DFT results

* (100)-oriented β-ZrF4 surface, reaction Zr(CH3)3* + F* + Al(CH3)3(g) → Zr(CH3)4* + AlF(CH3)2(g) at a top Zr atom (originally bonded to 6 F), 1.54 nm² supercell: HSE06-D3(BJ)//r2SCAN+rVV10 (remark: not checked against measurements) energy change on ligand uptake 0.92 eV
* CoCl2(10-14) surface, reaction Co(OCH3)* + Cl* + CH3OH(g) → Co(OCH3)2* + HCl(g) at a top Co atom (originally bonded to 5 Cl), 1.49 nm² supercell: r2SCAN+rVV10 (remark: not checked against measurements) energy change on ligand uptake 0.40 eV
* fluorinated wurtzite ZnO(10-10) with 11.9 F/nm², reaction Zn* + F* + SiH4(g) → ZnH* + SiH3F(g) at a top Zn atom (originally bonded to 4 F and 1 O), 1.34 nm² supercell: rev-vdW-DF2//r2SCAN+rVV10 (remark: not checked against measurements; a state may be metastable; the surface is metastable, as it has a lower form) energy change on ligand uptake -0.18 eV
* bare MgO(100) surface, reaction Mg(acac)* + Hacac(g) → Mg(acac)2* + H* (on O) at a top Mg atom (originally bonded to 5 O), 1.41 nm² supercell: HSE06-D3(BJ)//r2SCAN+rVV10 (remark: not checked against measurements; a state may be metastable; crowded by its periodic images) energy change on ligand uptake -1.36 eV
* a-HfO2 surface, F surface density 6.7 nm⁻², reaction Hf(C2H5)2* + F* + Zn(C2H5)2(g) → Hf(C2H5)3* + ZnF(C2H5)(g) at a top Hf atom (originally bonded to 5 F and 1 O), 1.19 nm² supercell: HSE06-D3(BJ)//r2SCAN+rVV10 (remark: not checked against measurements; a state may be metastable; one patch of a glass that a learned potential made; the surface is metastable, as it has a lower form) energy change on ligand uptake 1.46 eV
* fivefold-coordinated site on ScF3(100), reaction Sc* + F* + Al(CH3)3(g) → Sc(CH3)* + AlF(CH3)2(g) at a top Sc atom (originally bonded to 5 F), 1.62 nm² supercell: RPBE//r2SCAN+rVV10 (remark: not checked against measurements; a state may be metastable) energy change on ligand uptake 1.34 eV
* amorphous HfF4, reaction HfH2* + F* + SiH4(g) → HfH3* + SiH3F(g) at a top Hf atom (originally bonded to 6 F), 1.39 nm² cell: r2SCAN+rVV10 (remark: not checked against measurements; includes a rearrangement of the surface; one site of one small amorphous model) energy change on ligand uptake 0.93 eV
* InF3(01-12) surface, reaction InCl* + F* + SiCl4(g) → InCl2* + SiFCl3(g) at a top In atom (originally bonded to 6 F), 1.17 nm² supercell: r2SCAN+rVV10 (remark: not checked against measurements; a state may be metastable) energy change on ligand uptake -0.53 eV
* LaF3(0001) surface, reaction La(NMe2)2* + F* + HNMe2(g) → La(NMe2)3* + HF(g) at a top La atom (originally bonded to 9 F), 1.33 nm² supercell: r2SCAN+rVV10 (remark: not checked against measurements; a state may be metastable) energy change on ligand uptake 2.18 eV
* β-ZrF4(100) with one added ZrF4 unit, reaction Zr* + F* + H(Me2amd)(g) → Zr(Me2amd)* + HF(g) (Me2amd = N,N'-dimethylacetamidinate) at the added Zr atom (originally bonded to 6 F), 1.54 nm² cell: rev-vdW-DF2//r2SCAN+rVV10 (remark: not checked against measurements) energy change on ligand uptake -0.38 eV
* fluorinated α-Al2O3(0001), with 10.2 F per nm², reaction Al(CO)* + CO(g) → Al(CO)2* at a top Al atom (originally bonded to 3 F and 3 O), in a rebuilt form of the surface, 1.37 nm² cell: ωB97M-V//r2SCAN+rVV10 (remark: not checked against measurements; a state may be metastable; the starting site has a lower form; the surface has many rebuilt forms, and lower ones may exist) energy change on ligand uptake 0.09 eV
* bare bixbyite Y2O3(111) surface, reaction Y(acac)* + Hacac(g) → Y(acac)2* + H* (on O) at a top Y atom (originally bonded to 5 O), 1.94 nm² supercell: RPBE//r2SCAN+rVV10 (remark: not checked against measurements; a state may be metastable) energy change on ligand uptake -0.62 eV
* fivefold-coordinated site on GaF3(01-12), reaction Ga(Me2amd)* + F* + H(Me2amd)(g) → Ga(Me2amd)2* + HF(g) (Me2amd = N,N'-dimethylacetamidinate) at a top Ga atom (originally bonded to 5 F), 2.01 nm² supercell: rev-vdW-DF2//r2SCAN+rVV10 (remark: not checked against measurements; a state may be metastable) energy change on ligand uptake 0.73 eV
* α-AlF3 (01-12) surface with one additional AlF3 unit on it, reaction Al(NH3)* + NH3(g) → Al(NH3)2* at the added Al atom (originally bonded to 5 F), 1.92 nm² supercell: HSE06-D3(BJ)//r2SCAN+rVV10 (remark: not checked against measurements; a state may be metastable) energy change on ligand uptake -1.75 eV
* uncovered (110) surface of TiO2 in the rutile structure, reaction Ti* + H(Me2amd)(g) → Ti(Me2amd)* + H* (on O) (Me2amd = N,N'-dimethylacetamidinate) at a top Ti atom (originally bonded to 5 O), 1.15 nm² supercell: rev-vdW-DF2//r2SCAN+rVV10 (remark: not checked against measurements; sensitive to the slab's thickness) energy change on ligand uptake -2.00 eV
* α-cristobalite SiO2(101) with 4.9 × 10¹⁴ F atoms per cm², reaction Si* + F* + Hacnac(g) → Si(acnac)* + HF(g) (acnac = 4-iminopent-2-en-2-olate) at a top Si atom (originally bonded to 3 O and 1 F), 1.63 nm² supercell: rev-vdW-DF2//r2SCAN+rVV10 (remark: not checked against measurements) energy change on ligand uptake 0.29 eV